We ran DFT-r2SCAN on Ba2Au6ZnBi in C2/m and found that its reflectance (450 nm) is 52 %, its reflectance (550 nm) is 58 %, its reflectance (633 nm) is 60 % and its reflectance (650 nm) is 61 %.
When Zn2BrCl3 in Pmm2, no. 25 is calculated with r²SCAN with spin–orbit coupling, the r2SCAN gap with the coupling is 3.61 eV.
We ran r²SCAN shifted to the HSE06 gap on trigonal K3ErV2O8 and found that its refractive index at 589 nm (across c) is 1.84 and its refractive index at 589 nm (along c) is 1.92.
When Ba3PrInS6 in R-3c, no. 167 is calculated with r²SCAN+rVV10, the electron mass (in the ab plane) is 0.77 m_e and the electron mass (along c) is 0.39 m_e.